Computed values

[PBEsol ΔSCF on r²SCAN+rVV10 geometries] bare TiN(100), surface Ti atom (bonded to 5 N, and to O of the adsorbate; 0.3 Å above the adsorbate-free surface's top heavy atom; one of 4 alike) beside intact adsorbed RuO4, coverage 0.86 per nm² (remark: its lab check passed, but had no case like this; partly dissociated, with a bond stretched by over 18%; its calibration, in a metal, may not carry over): Ti 2p3/2 BE (vs. EF, one-point calibration to experiment) = 455.16 eV